At the r²SCAN+rVV10 level, the band of the Si-N stretch of NH2 bonded to Si (2 modes per cell) on NH2/OH/NH-terminated amorphous Si2N2O (1.7, 3.4 and 3.4 groups/nm², respectively) (supercell cross-section 1.2 nm²) (remark: one small patch, and a learned potential made the glass) shows a mean length of the stretching bonds of 1.702 Å, a Cartesian force constant between the bond's two atoms (along the bond) of 23.8 eV/Å² and a share of the named motion in the band of 40 %. At the r2SCAN meta-GGA level, Hf0.5Zr0.5O2 (Pca2₁) (-1% biaxially strained (101) film, disorder represented by a single Hf16Zr16O64 SQS, concerted polarization flip along the tetragonal pathway) (remark: the same calculation in r2SCAN+rVV10 missed its lab check; real films switch at far lower fields) shows an intrinsic coercive field from the path's steepest slope (forward) of 14.0 MV/cm and an intrinsic coercive field from the path's steepest slope (backward) of 14.0 MV/cm. At the ωB97M-V/SMD//B3LYP-D4 level, the fourth intermediate in the aqueous cleavage of the Si-O bond of SiF3-OAl(OH)3⁻ (a cluster model of a silicate of Al) by water (helped by H3PO4) (3 further explicit waters, etchant at 1 mol/L, associative path; at this point: adduct) shows a Si-O Wiberg bond order (bond to the leaving group) of 0.46, an intrinsic atomic orbital charge on the central Si of 1.93 e and an intrinsic atomic orbital charge on the leaving O of -0.86 e. At the RPBE-D3//r²SCAN+rVV10 level, Si(OEt)4 adsorbed on bare hexagonal La2O3(0001) (non-dissociative adsorption, θ = 0.83 nm⁻²) (remark: not checked against measurements) shows an adsorption energy (negative if bound) of -1.85 eV. At the r²SCAN+rVV10 level, a C atom (in C12H31GaN3; bonded to 3 H and C; C-C 1.53 Å; one of 5 alike) of reacted Ga(NEt2)3 (turned into C12H31GaN3 (with H from the slab, on O)) on silanol-terminated SiO2 (α-cristobalite, (101) face) with 4.9 single ≡Si–OH sites per nm² (surface concentration Γ = 0.61 nm⁻²) (remark: other products may be lower) shows a bond length C-H of 1.09 Å and a height above the adsorbate-free surface's top heavy atom of 4.8 Å. At the optB88-vdW//rev-vdW-DF2 level, Ta(HF)(NH)* dissociation into Ta(NH)* + HF* on the nitrogen-terminated (10-11) surface of ε-TaN (remark: the same calculation in rev-vdW-DF2 missed its lab check; freeing the products takes more than this barrier; a reactant or product has no intact minimum; further bonds break past the saddle) shows an activation barrier from the adsorbed reactant of 0.09 eV. At the r²SCAN+rVV10//rev-vdW-DF2 level, N2H4(ads) → NH2NH(ads) + H(ads) on Mo(321) at a CO precoverage of 9.0 nm⁻² (cell cross-section 1.11 nm^2) (remark: the same calculation in rev-vdW-DF2 missed its lab check on clean surfaces' barriers; the layer rearranges into a lower form than its reference; the layer has a lower arrangement that the search missed; counts from the reactant's rearranged layer; the search may have missed a lower arrangement of the layer) shows an activation barrier from the adsorbed reactant of 1.31 eV. According to r²SCAN+rVV10, a loss peak (mostly the O-H stretch of OH bonded to two Zr) in the infrared difference spectrum (after less before, reacting groups only, field normal to the surface, 20 cm-1 line width) of the step O-H* + HfCl4 → O-HfCl3* + HCl on OH-terminated monoclinic ZrO2(001) (7.5 bridging OH nm⁻²) (supercell cross-section 1.1 nm²) (remark: not checked against measurements; the product may have lower forms) has an infrared intensity lost (per cell, as that of one line of the same height) of 18 km/mol. According to r²SCAN+rVV10//rev-vdW-DF2, HCHO* → CH2* + O* on Ir(111) with 2.5 Me-amd per nm² (1.61 nm² cell, Me-amd: N,N'-dimethylacetamidinate) (remark: the same calculation in rev-vdW-DF2 missed its lab check on clean surfaces' barriers; any barrier to entering the layer is left out) has an energy of the transition state relative to the gas-phase reactant of -0.19 eV. According to harmonic transition-state theory on rev-vdW-DF2, the dissociation of adsorbed Mo(NH3)I3 into adsorbed Mo(NH2)I3 and H on Mo/N-terminated β-Mo2N(001) (remark: this method missed its lab check on barriers; close to its periodic image, so may depend on the cell's size; only an estimate, as no saddle converged) has a log10 of the forward rate constant in s⁻¹ (200 °C) of 8.9, a log10 of the forward rate constant in s⁻¹ (300 °C) of 9.5 and a log10 of the forward rate constant in s⁻¹ (400 °C) of 10.0. At the r2SCAN meta-GGA level, a titanium substitutional on yttrium (TiY) in C-type Y2O3 (energetically preferred configuration in each charge state) (remark: not checked against measurements) shows a transition level above valence band (0/-1) of 4.54 eV, a pressure coefficient of the transition level's height above the valence band (0/-1) of 41 meV/GPa and a pressure coefficient of the transition level's depth below the conduction band (0/-1) of -14 meV/GPa. According to r2SCAN meta-GGA, TiO2 in P42/mnm (rutile-type structure, in tension along [001], other stresses relaxed) (remark: not checked against measurements; in r2SCAN an instability sets in before the peak) has an engineering tensile strain at the peak stress of 35 %. According to transition-state theory on PBEsol, a single Al adatom on 3% biaxially tensile-strained Rh(111) (remark: not checked against measurements) has a rate per path of hopping in the easiest direction (25 °C) of 3.1e+08 s⁻¹, a rate per path of hopping in the easiest direction (100 °C) of 2.1e+09 s⁻¹, a rate per path of hopping in the easiest direction (250 °C) of 1.9e+10 s⁻¹ and a rate per path of hopping in the easiest direction (400 °C) of 6.4e+10 s⁻¹. According to HSE06 hybrid DFT, Zn on B's site in BN in F-43m (charge 0, spin 1/2, about C3v symmetry, nucleus: B with 4 N at 1.56 to 1.57 Å, 2.78 Å from the atom with the most spin, mean of 3 alike) (remark: in a test radical the isotropic part was over 25% off the all-electron value) has a principal ¹¹B hyperfine value (smallest in size) of -2.46 MHz, a principal ¹¹B hyperfine value (middle in size) of -3.78 MHz, a principal ¹¹B hyperfine value (largest in size) of -4.35 MHz and a core-polarization part of the isotropic ¹¹B hyperfine coupling of 0.37 MHz. According to RPBE//rev-vdW-DF2, adsorbed AlH(CH3)Cl on Al-terminated NiAl(100) (remark: the same calculation in rev-vdW-DF2 missed its lab check on binding energies) has a harmonic free energy of adsorption at 10 Pa (200 °C) of -0.51 eV, a harmonic free energy of adsorption at 10 Pa (300 °C) of -0.24 eV and a harmonic free energy of adsorption at 10 Pa (400 °C) of 0.02 eV. At the PBE0-D3(BJ)/SMD//B3LYP-D4 level, the aqueous oxidation of the Si-Si bond of SiH2F-SiH3 (a cluster model of silicon) by H2O2 with HF (3 further explicit waters, etchant at 1 mol/L, its parts already together, one-step oxidation) (remark: this method missed its lab check; the change with temperature is unreliable) shows a log10 of the Eyring rate per bond in s⁻¹ (80 °C, 1 mol/L of preassociated etchant) of 1.5.